Computed values

DFT (PBEsol) gives AlGaInN3 (space group Imm2) a mass per unit volume of 5.705 g cm⁻³, an average nearest-neighbor distance of 1.964 Å, a length of lattice vector a of 3.257 Å, a unit cell dimension b of 3.259 Å, a length of lattice vector c of 13.90 Å and a ⟨d⟩ from the N site to its 4 NNs of 2.003 Å.
DFT-LDA predicts that Zr3In2Ga3 (space group P-6m2) has a mass per unit volume of 7.574 g cm⁻³, an average nearest-neighbor distance of 2.861 Å, a length of lattice vector a of 6.231 Å, a length of lattice vector c of 4.646 Å and a ⟨d⟩ from the Zr site to its 12 NNs of 3.007 Å.
DFT (PBE) gives Ga2AlInS6 (space group Cm) a mass per unit volume of 3.518 g cm⁻³, an average nearest-neighbor distance of 2.326 Å, a length of lattice vector a of 17.78 Å, a unit cell dimension b of 3.655 Å, a length of lattice vector c of 7.023 Å and a conventional unit cell angle β of 101.6 degrees.
DFT-LDA gives Co6NbMo (space group P4/mmm) a mass per unit volume of 10.20 g cm⁻³, an average nearest-neighbor distance of 2.476 Å, a length of lattice vector a of 3.534 Å, a length of lattice vector c of 7.071 Å and a ⟨d⟩ from the Mo site to its 12 NNs of 2.479 Å.
In the lab, Cu3Pt (Pm-3m) shows a = 3.682 Å (ordered Cu3Au type). DFT (PBEsol) gives Cu3Pt (space group Pm-3m) a mass per unit volume of 12.96 g cm⁻³, an average nearest-neighbor distance of 2.595 Å, a length of lattice vector a of 3.670 Å and a ⟨d⟩ from the Pt site to its 12 NNs of 2.595 Å.
DFT (PBEsol) gives InAsNi2O6 (space group R3) a mass per unit volume of 6.552 g cm⁻³, an average nearest-neighbor distance of 1.926 Å, a length of lattice vector a of 5.078 Å, a length of lattice vector c of 13.72 Å and a ⟨d⟩ from the As site to its 6 NNs of 1.883 Å.
DFT-LDA predicts that CoCu3 (space group Cmmm) has a mass per unit volume of 9.641 g cm⁻³, an average nearest-neighbor distance of 2.398 Å, a length of lattice vector a of 2.612 Å, a unit cell dimension b of 4.022 Å, a length of lattice vector c of 8.184 Å and a ⟨d⟩ from the Cu site to its 8 NNs of 2.414 Å.
DFT (PBE) predicts that NiIrPt2Si4 (space group Pm) has a mass per unit volume of 10.86 g cm⁻³, an average nearest-neighbor distance of 2.395 Å, a length of lattice vector a of 5.449 Å, a unit cell dimension b of 3.527 Å, a length of lattice vector c of 5.996 Å and a conventional unit cell angle β of 90.11 degrees.